Computed values

KBaPaO$_4$ [I4mm] by r²SCAN → electron mass (in the ab plane) 28 m_e
Hf$_2$Rh$_2$SbAs [Pm] by r²SCAN → electron mass (along b) 0.46 m_e, electron mass (at 2° from [10−1]) 0.57 m_e, electron mass (at 2° from [101]) 1.9 m_e
Ca4N2S [Cmcm] by r²SCAN → electron mass (along b) 0.50 m_e, electron mass (along a) 0.52 m_e, electron mass (along c) 0.60 m_e
BiInO$_3$ [R$\bar{3}$] by r²SCAN → electron mass (in the ab plane) 0.55 m_e, electron mass (along c) 0.47 m_e